| Formula | Space group | Functional | Result |
|---|---|---|---|
| Sr9Rh2Ag4 | P-1 | r2SCAN | computed bandgap energy 0.0 eV |
| Li2Mg9Ni4HfO16 | I4/mmm | r2SCAN | mass density 5.02 g/cm³; decomposition energy ΔEd (compound minus competing phases) 29 meV/atom; cohesive energy 5.29 eV atom⁻¹ |
| Li3YCo2Zr2N6 | Cm | HSE06 | computed minimum vertical gap between the valence and conduction bands 1.75 eV |
| Ag3InGeO5 | P-1 | r2SCAN | formation enthalpy -1.1 eV atom⁻¹ |
| FeSe | I-4m2 | r2SCAN+rVV10 | computed minimum vertical gap between the valence and conduction bands 0.63 eV |
| Cu2Cr3S5 | P6/mmm | r2SCAN | formation enthalpy -0.5 eV atom⁻¹ |
| CuFeSc2O5 | P-6m2 | r2SCAN+U | max. atomic moment 3.79 μ_B; μ_0M_s 0.00 T; energy of the lowest non-ferromagnetic order relative to the ferromagnetic state -234 meV per magnetic atom |
| ordered Ba0.5Ca0.5SnSb2 | I4/mmm | r2SCAN | formation enthalpy -0.4 eV atom⁻¹ |